Crystal; Symmetry; Method; Result
Ti-In compound Ti₂In₅; P4/mbm; r2SCAN; "largest atomic magnetic moment 0.82 μB; spontaneous magnetization 0.00 T; magnitude of the spin polarization at the Fermi level 0.0 %; energy change from FM to the most stable non-FM ordering -16 meV per magnetic atom"
LuRh3; Pm-3m; phonons alone in PBEsol, at 300 K; electron λ_mfp(300 K) 5.7 nm